Simulation summary

When Mg4(CN2)N2 (space group P212121, orthorhombic) is calculated with HSE06 hybrid DFT, the E_form is -0.66 eV/atom.
We ran r2SCAN meta-GGA on Sc4Zr3Ta4C8 (space group C2/m) and found that its E_form is -0.72 eV/atom.
We ran r2SCAN+rVV10 on Ca3SbO (space group Pm-3m) and found that its E_form is -1.84 eV/atom.
We ran rev-vdW-DF2 on DyO(NO3) (space group Aem2, orthorhombic) and found that its E_form is -1.81 eV/atom.